Simulation summary

DFT (r2SCAN) run on Tl2SeBr6 (I4/m), (101) surface, 11.8 Å film finished: surface energy = 0.07 J/m²
DFT (r2SCAN) run on (100)-oriented ordered K0.2Na0.8I surface (#71), 6.9 Å slab finished: electron affinity = 1.95 eV